DFT results

crystal, symmetry, system, theory, remark, "charge transition level ε(+1/0) in the bulk, relative to the VBM [eV]", "charge transition level ε(0/-1) in the bulk, relative to the VBM [eV]", "charge transition level ε(-1/-2) in the bulk, relative to the VBM [eV]"
cubic gallium arsenide, F4̄3m, "gallium on the arsenic sublattice at the As-core Lomer dislocation, Burgers vector 1/2⟨110⟩, line along ⟨110⟩, glide plane (001), core structure: 5/7 ring, one defect per 16.0 Å of line", r²SCAN, not checked against measurements; the crystal between the cell's cores is strongly sheared, 0.05, 0.21, 0.52